First-principles data

BeF2 (space group Fm-3m) | PBEsol | lowest optical phonon at the zone centre (negative if imaginary) -324.4 cm⁻¹